At the binary-encounter-Bethe (BEB) theory on Hartree-Fock orbitals with an ωB97M-V threshold level, gaseous Ta(NMe2)4 (name: tetrakis(dimethylamido)tantalum) (remark: not checked against measurements; Hartree-Fock's electronic state may differ from DFT's) shows a total electron-impact ionization cross section at the peak of 36.3 Å² and an electron energy at the ionization cross section maximum of 75 eV.

At the binary-encounter-Bethe (BEB) theory on Hartree-Fock orbitals with an ωB97M-V threshold level, gaseous AlMePh (name: methyl(phenyl)aluminium) (remark: not checked against measurements) shows a total electron-impact ionization cross section at the peak of 19.0 Å² and an electron energy at the ionization cross section maximum of 68 eV.

At the binary-encounter-Bethe (BEB) theory on Hartree-Fock orbitals with an ωB97M-V threshold level, gaseous In(OiPr) (name: isopropoxoindium) (remark: not checked against measurements) shows a total electron-impact ionization cross section at the peak of 13.7 Å² and an electron energy at the ionization cross section maximum of 78 eV.

According to binary-encounter-Bethe (BEB) theory on Hartree-Fock orbitals with an ωB97M-V threshold, gaseous MnBr3 (name: manganese tribromide) (remark: not checked against measurements; its ionization threshold is unsure; Hartree-Fock's electronic state may differ from DFT's) has a total electron-impact ionization cross section at the peak of 14.1 Å² and an electron energy at the ionization cross section maximum of 66 eV.

According to binary-encounter-Bethe (BEB) theory on Hartree-Fock orbitals with an ωB97M-V threshold, gaseous PH2(NH2) (name: aminophosphine) (remark: not checked against measurements) has a total electron-impact ionization cross section at the peak of 6.83 Å² and an electron energy at the ionization cross section maximum of 68 eV.

According to binary-encounter-Bethe (BEB) theory on Hartree-Fock orbitals with an ωB97M-V threshold, gaseous InHI (name: hydridoiodoindium) (remark: not checked against measurements) has a total electron-impact ionization cross section at the peak of 10.1 Å² and an electron energy at the ionization cross section maximum of 57 eV.

At the binary-encounter-Bethe (BEB) theory on Hartree-Fock orbitals with an ωB97M-V threshold level, gaseous GeH3Et (name: ethylgermane) (remark: not checked against measurements) shows a total electron-impact ionization cross section at the peak of 10.1 Å² and an electron energy at the ionization cross section maximum of 68 eV.

According to binary-encounter-Bethe (BEB) theory on Hartree-Fock orbitals with an ωB97M-V threshold, gaseous TaEtCl2 (name: dichloro(ethyl)tantalum) (remark: not checked against measurements; Hartree-Fock's electronic state may differ from DFT's; a ground state's spin is unsure) has a total electron-impact ionization cross section at the peak of 16.4 Å² and an electron energy at the ionization cross section maximum of 70 eV.

According to binary-encounter-Bethe (BEB) theory on Hartree-Fock orbitals with an ωB97M-V threshold, gaseous HfCl4(PMe3) (name: tetrachloro(trimethylphosphine)hafnium) (remark: not checked against measurements; Hartree-Fock's electronic state may differ from DFT's) has a total electron-impact ionization cross section at the peak of 27.1 Å² and an electron energy at the ionization cross section maximum of 72 eV.

At the binary-encounter-Bethe (BEB) theory on Hartree-Fock orbitals with an ωB97M-V threshold level, gaseous Hf(OMe)3 (name: trimethoxohafnium) (remark: not checked against measurements; Hartree-Fock's electronic state may differ from DFT's) shows a total electron-impact ionization cross section at the peak of 17.3 Å² and an electron energy at the ionization cross section maximum of 81 eV.

According to binary-encounter-Bethe (BEB) theory on Hartree-Fock orbitals with an ωB97M-V threshold, gaseous TaF2 (name: tantalum difluoride) (remark: not checked against measurements; Hartree-Fock's electronic state may differ from DFT's; a ground state's spin is unsure) has a total electron-impact ionization cross section at the peak of 6.54 Å² and an electron energy at the ionization cross section maximum of 88 eV.

According to binary-encounter-Bethe (BEB) theory on Hartree-Fock orbitals with an ωB97M-V threshold, gaseous B(SH) (name: (sulfanyl)boron) (remark: not checked against measurements) has a total electron-impact ionization cross section at the peak of 6.06 Å² and an electron energy at the ionization cross section maximum of 61 eV.

According to binary-encounter-Bethe (BEB) theory on Hartree-Fock orbitals with an ωB97M-V threshold, gaseous InH3(PMe3) (name: trihydrido(trimethylphosphine)indium) (remark: not checked against measurements) has a total electron-impact ionization cross section at the peak of 17.3 Å² and an electron energy at the ionization cross section maximum of 70 eV.

At the binary-encounter-Bethe (BEB) theory on Hartree-Fock orbitals with an ωB97M-V threshold level, gaseous ReO2F3 (name: trifluorodioxorhenium) (remark: not checked against measurements; Hartree-Fock's electronic state may differ from DFT's) shows a total electron-impact ionization cross section at the peak of 8.33 Å² and an electron energy at the ionization cross section maximum of 119 eV.

At the binary-encounter-Bethe (BEB) theory on Hartree-Fock orbitals with an ωB97M-V threshold level, gaseous Sb2 (name: diantimony) (remark: not checked against measurements) shows a total electron-impact ionization cross section at the peak of 11.4 Å² and an electron energy at the ionization cross section maximum of 42 eV.

According to binary-encounter-Bethe (BEB) theory on Hartree-Fock orbitals with an ωB97M-V threshold, gaseous InMe2(acac) (name: (acetylacetonato)dimethylindium) (remark: not checked against measurements) has a total electron-impact ionization cross section at the peak of 23.4 Å² and an electron energy at the ionization cross section maximum of 81 eV.

At the binary-encounter-Bethe (BEB) theory on Hartree-Fock orbitals with an ωB97M-V threshold level, gaseous In(vinyl) (name: vinylindium) (remark: not checked against measurements) shows a total electron-impact ionization cross section at the peak of 9.69 Å² and an electron energy at the ionization cross section maximum of 67 eV.

At the binary-encounter-Bethe (BEB) theory on Hartree-Fock orbitals with an ωB97M-V threshold level, gaseous TaCl5(thf) (name: pentachloro(tetrahydrofuran)tantalum) (remark: not checked against measurements; its ionization threshold is unsure; Hartree-Fock's electronic state may differ from DFT's) shows a total electron-impact ionization cross section at the peak of 29.1 Å² and an electron energy at the ionization cross section maximum of 76 eV.

At the binary-encounter-Bethe (BEB) theory on Hartree-Fock orbitals with an ωB97M-V threshold level, gaseous H2S2 (name: disulfane) shows a total electron-impact ionization cross section at the peak of 8.12 Å².

According to binary-encounter-Bethe (BEB) theory on Hartree-Fock orbitals with an ωB97M-V threshold, gaseous Mo(CO)2 (name: dicarbonylmolybdenum) (remark: not checked against measurements; Hartree-Fock's electronic state may differ from DFT's; a ground state's spin is unsure) has a total electron-impact ionization cross section at the peak of 11.6 Å² and an electron energy at the ionization cross section maximum of 78 eV.

According to binary-encounter-Bethe (BEB) theory on Hartree-Fock orbitals with an ωB97M-V threshold, gaseous TiF3(NMe2) (name: (dimethylamido)trifluorotitanium) (remark: not checked against measurements; Hartree-Fock's electronic state may differ from DFT's) has a total electron-impact ionization cross section at the peak of 12.4 Å² and an electron energy at the ionization cross section maximum of 98 eV.

According to binary-encounter-Bethe (BEB) theory on Hartree-Fock orbitals with an ωB97M-V threshold, gaseous SiMe3(OPh) (name: trimethyl(phenoxy)silane) (remark: not checked against measurements) has a total electron-impact ionization cross section at the peak of 24.9 Å² and an electron energy at the ionization cross section maximum of 76 eV.

According to binary-encounter-Bethe (BEB) theory on Hartree-Fock orbitals with an ωB97M-V threshold, gaseous Al(acac)2 (name: bis(acetylacetonato)aluminium) (remark: not checked against measurements) has a total electron-impact ionization cross section at the peak of 30.1 Å² and an electron energy at the ionization cross section maximum of 81 eV.

At the binary-encounter-Bethe (BEB) theory on Hartree-Fock orbitals with an ωB97M-V threshold level, gaseous CF3CF=CHF (name: (Z)-1,2,3,3,3-pentafluoropropene) shows a total electron-impact ionization cross section at the peak of 9.09 Å².